formula  space group  method  net spin moment [μ_B/atom]
VNi2Pd  I4/mmm  r2SCAN  0.0